{"formula": "bixbyite Y2O3", "case": "complex formed by a N-on-O substitution and a Ca-on-Y substitution, charge +1, spin 1/2, on the Y site with 6 O at a mean 2.28 Å, about C1 symmetry, nucleus: Y with 5 O at 2.21 to 2.33 Å and 1 N at 2.61 Å, 2.61 Å from the atom with the most spin", "xc": "DFT-HSE06", "remark": "the isotropic part lacks core polarization", "principal ⁸⁹Y hyperfine value (smallest in size) [MHz]": -6.56, "principal ⁸⁹Y hyperfine value (middle in size) [MHz]": -6.68, "principal ⁸⁹Y hyperfine value (largest in size) [MHz]": -13.0}